DFT results

When a (201) slab of tetragonal SnCu2La2 (space group P4/mbm, tetragonal) is calculated with r2SCAN, the work function φ is 3.26 eV.